1. one Si atom on free-standing monolayer 1H-WS2 with a double S vacancy spanning both faces at minimum separation: r2SCAN+rVV10 (remark: bonds of the sheet break open) ΔE_ZPE for permeation through the sheet, starting from the adsorption site -0.01 eV
2. one Br atom on free-standing graphene with a single C vacancy whose 3 rim atoms are replaced by N: r2SCAN+rVV10 (remark: bonds of the sheet break open; the atom probably desorbs more easily than it passes) ΔE_ZPE for permeation through the sheet, starting from the adsorption site 0.02 eV
3. one C atom on free-standing graphene with a divacancy whose 4 rim atoms are replaced by N and O in turn: r2SCAN+rVV10 (remark: only between two bound sites, not for getting free; assumes that the spin changes freely; leaving the opening costs more; changing places with one of the sheet's atoms may be far easier) ΔE_ZPE for permeation through the sheet, starting from the adsorption site 0.01 eV